First-principles data

PET-OMat-S (machine-learned potential) gives Zn2Pb (#227) a volume per atom of 21.2 Å^3/atom.